[DD-RSH-CAM] bromellite (BeO), Si_{O} defect (remark: this charge state isn't settled): distance from the Si atom to its nearest neighbour, Be (charge 0) = 1.98 Å, displacement of the Si atom from the lattice site (charge 0) = 0.09 Å, distance from the Si atom to its nearest neighbour, Be (charge -1) = 1.97 Å, displacement of the Si atom from the lattice site (charge -1) = 0.08 Å, distance from the Si atom to its nearest neighbour, Be (charge -2) = 1.95 Å, displacement of the Si atom from the lattice site (charge -2) = 0.08 Å